DFT results

gaseous Pd(OH)(dmap)⁺, doublet, cation of: (1-dimethylamino-2-propoxo)(hydroxo)palladium; ωB97X-D3(BJ) (remark: the ion is at best metastable); min. Pd-O distance (centre to ligand) 1.850 Å; center-to-ligand d_max(Pd–O) 1.880 Å; palladium–nitrogen distance 2.013 Å; narrowest N–Pd–O angle 87 deg; largest N–Pd–O bond angle 91 deg; O–Pd–O interatomic angle 176 deg
one Pd atom on free-standing monolayer 1H-MoSe2 with O in place of one Se of the upper face, at the transition state for passing through; r²SCAN+rVV10; nearest-neighbor Pd–O distance 2.33 Å